Simulation summary

| formula | space group | system | method | remark | result |
|---|---|---|---|---|---|
| Pd₄PtCu₅ | P4/mmm, No. 123 | - | DFT-r2SCAN | - | field gradient Vzz (Pt) -2.34 ×10²¹ V/m²; field gradient's asymmetry (Pt) 0.00 |
| AuSi2As4 | I-42m | - | DFT-r2SCAN | - | field gradient Vzz (Au) -2.87 ×10²¹ V/m²; field gradient's asymmetry (Au) 0.00; quadrupole coupling size (Au) 37.9 MHz; highest NQR line (Au) 19.0 MHz; field gradient Vzz (Si) 0.14 ×10²¹ V/m² |
| TiGeO₄ | Cmmm, No. 65 | Cl_O, lattice site 4h, frac. coords 0.2 0 0.5, in the growth limit where the defect forms most readily | r²SCAN with HSE06 band edges | further charges may be stable | formation energy with Fermi level at valence band top (charge +1) 0.22 eV |
| NaPt2Ga2 | P4/mbm | - | DFT-r2SCAN | - | daylight through a 10 nm film 33 % |
| AsP₅ | Cm, No. 8 | - | r²SCAN+rVV10 | - | rms displacement along one axis at 298 K (As) 0.101 Å; rms displacement along one axis at 298 K (P) 0.103 Å |
| La₆Ir₃Au | P2₁/m, No. 11 | Au-197 Mossbauer data | DFT-r2SCAN | - | quadrupole splitting (Au) -1.32 mm/s; field gradient Vzz (Au) -11.7 ×10²¹ V/m²; field gradient's asymmetry (Au) 0.64 |
| NH₄Al(CO₃)(OH)₂ | Pnma, No. 62 | conduction-band electrons | r²SCAN with spin–orbit coupling | - | highest power factor over relaxation time (with a coefficient of at least 100 microvolt per K, 300 K) 3.3 ×10¹⁰ W/(m K² s) |
| V4AuC2As | P-6m2 | - | DFT-r2SCAN | - | elastic constant (C13) 143 GPa |
| CaHf₂Ir₃ | P4/mmm, No. 123 | - | DFT-r2SCAN | - | elastic constant (C11) 188 GPa; elastic constant (C12) 109 GPa; elastic constant (C13) 118 GPa; elastic constant (C33) 208 GPa; elastic constant (C44) 62.0 GPa; elastic constant (C66) 74.0 GPa |
| Ba4Ti3O10 | Fmm2 | La on Ba's site, site 8c at 0 0.07 0, in the growth that favours it most | r²SCAN with HSE06 band edges | further charges may be stable | formation energy with Fermi level in mid gap -1.47 eV |
| MgZn2(AsO4)2 | P21/c | V on Mg's site | r²SCAN with HSE06 band edges | further charges may be stable | transition level above valence band (0/-2) 4.58 eV; transition level below conduction band (0/-2) 0.31 eV |
| AgCuCdSnSe₄ | I4̄, No. 82 | - | r²SCAN+rVV10 | - | rms displacement at 298 K (Ag, c) 0.170 Å; rms displacement at 298 K (Ag, perpendicular to c) 0.195 Å; rms displacement at 298 K (Cu, c) 0.156 Å; rms displacement at 298 K (Cu, perpendicular to c) 0.156 Å; rms displacement at 298 K (Cd, c) 0.138 Å; rms displacement at 298 K (Cd, perpendicular to c) 0.157 Å |
| La₂CuAu | Amm2, No. 38 | Au-197 Mossbauer data | DFT-r2SCAN | - | quadrupole splitting (Au) 2.62 mm/s; field gradient Vzz (Au) 24.7 ×10²¹ V/m²; field gradient's asymmetry (Au) 0.00 |
| Bi₄In₂S₉ | P3̄c1, No. 165 | - | r²SCAN with spin–orbit coupling | The undoped crystal's own electrons and holes change the coefficient by 10 μV/K or more up to 10¹⁸ per cm³ at 600 K and up to 10¹⁹ at 900 K, and the second set's often at heavier doping and lower temperature too. Those values hang on the gap, and on giving electrons and holes the same relaxation time. r2SCAN usually makes a gap too narrow. HSE06 gives these bands a gap of 0.86 eV | undoped Seebeck coefficient (c, 300 K) 585 μV/K; undoped Seebeck coefficient (c, 600 K) 365 μV/K; undoped Seebeck coefficient (c, 900 K) 295 μV/K |
| Y₃Al₅O₁₂(110)/AlInAs₂(112) [zincblende (110)] interface | - | - | r²SCAN+rVV10 | - | work of separation 1.10 J/m²; interface dipole -1.56 eV |
| Y2AlSi | Pmc21 | - | DFT-r2SCAN | - | field gradient Vzz (Al) 1.26 ×10²¹ V/m²; field gradient's asymmetry (Al) 0.87; quadrupole coupling size (Al) 4.48 MHz; highest NQR line (Al) 1.21 MHz; field gradient's asymmetry (Si) 0.10 |